Formula & Case & Theory & Remark & Hf-177 isotropic HFCC [MHz] & Dipolar ¹⁷⁷Hf hyperfine coupling constant T (A∥ = a$_{iso}$ + 2T) [MHz] \\
\hline
monoclinic HfO$_2$ & complex formed by Hf-site Sc and Hf-site W, charge -1, spin 1, about C1 symmetry, nucleus: Hf with 7 O at 2.04 to 2.24 Å, 3.41 Å from the atom with the most spin & DD-PBE0 on HSE06 geometries & hardly checked against measurements for such a metal; the isotropic part lacks core polarization & 5.69 & 0.20 \\